When the aqueous cleavage of the Si-O bond of Si(OH)3-OSi(OH)3 (a cluster model of SiO2) by OH⁻ (2 further explicit waters, etchant at 1 mol/L, associative path) is calculated with ωB97M-V/SMD//B3LYP-D4 (remark: this method missed its lab check), the largest free energy barrier at 25 °C measured from the reactants or any preceding minimum is 44.0 kJ mol⁻¹ and the per-bond log10 TST rate (rate in s⁻¹) for 1 M etchant at T = 25 °C is 5.1. When the aqueous oxidation of the Si-Si bond of SiH(GeH3)(SiH3)-SiH3 (a cluster model of SiGe) by H2O2 (3 further explicit waters, etchant at 1 mol/L, multistep oxidation) is calculated with ωB97M-V/SMD//B3LYP-D4 (remark: this method missed its lab check), the largest free energy barrier at 25 °C measured from the reactants or any preceding minimum is 134.2 kJ mol⁻¹, the per-bond log10 TST rate (rate in s⁻¹) for 1 M etchant at T = 25 °C is -10.7 and the Eyring log(k_2/M⁻¹ s⁻¹) per bond at 25 °C and infinite dilution is -10.7. When the aqueous cleavage of the Si-Si bond of SiH(OH)-SiH2 in the ring SiH(OH)(SiH2)4 (a cluster model of amorphous silicon) by OH⁻ (3 further explicit waters, etchant at 1 mol/L, direct path with no adduct) is calculated with LC-ωPBE-D3(BJ)/SMD//B3LYP-D4 (remark: this method missed its lab check; a lower path may exist), the largest free energy barrier at 25 °C measured from the reactants or any preceding minimum is 78.7 kJ mol⁻¹ and the per-bond log10 TST rate (rate in s⁻¹) for 1 M etchant at T = 25 °C is -1.0. When the cleavage of the Si–O bond of Si(OH)3-OH by H3PO4 in the presence of H3O⁺ in water (3 further explicit waters, etchant at 1 mol/L, its parts already together, associative path) is calculated with LC-ωPBE-D3(BJ)/SMD//B3LYP-D4 (remark: this method missed its lab check), the largest free energy barrier at 25 °C measured from the reactants or any preceding minimum is 49.1 kJ mol⁻¹ and the log10 k (Eyring, per bond, k in s⁻¹, 25 °C, 1 M preassociated etchant) is 4.2.